Simulation summary

r2SCAN meta-GGA run on hexagonal WC (No. 187), free-standing (0001) nanofilm (thickness 0.71 nm), atomic layers: 5, termination: W on both faces finished: Fermi-level DOS per atom = 0.296 states/(eV atom)